| Compound | Case | Functional | Remark | Segregation energy from the film's middle (negative if favorable) [eV per Lu] |
|---|---|---|---|---|
| freestanding (10-10)-oriented film of wurtzite AlN (P63mc, 6 cation layers thick) | 3×2 lateral cell (92 Å²), no adsorbates, 1 substitutional Lu at Al sites, dopants in the subsurface cation layer | LDA on r²SCAN+rVV10 geometries | the same calculation in r2SCAN+rVV10 missed its lab check | -0.219 |